First-principles data

| Formula | Space group | System | Theory | Remark | Arrhenius activation energy of the Si net-transport diffusion coefficient (not the tracer one) at 300 °C [eV] |
|---|---|---|---|---|---|
| CoSi2 | Fm-3m | Si-rich by 0.2 at.% | PBEsol + transition-state theory with r2SCAN vibrations | the same calculation in r2SCAN missed its lab check on diffusion in compounds; a lower path may exist | 2.55 |